1. interface between IrTe<sub>2</sub> and BP(110): DFT-r2SCAN interfacial energy per unit area (γ<sub>int</sub>) 1.71 J m⁻²
2. interface between Mo<sub>3</sub>Si and Si(110), with Ag segregation: DFT-r2SCAN interfacial energy per unit area (γ<sub>int</sub>) 1.36 J m⁻²
3. interface between V<sub>2</sub>Ga<sub>5</sub> and GaAs(100): DFT-r2SCAN interfacial energy per unit area (γ<sub>int</sub>) 1.04 J m⁻²
4. interface between Zr<sub>3</sub>Cu<sub>4</sub>Si<sub>2</sub> and 3C-SiC(100): DFT-r2SCAN interfacial energy per unit area (γ<sub>int</sub>) 1.94 J m⁻²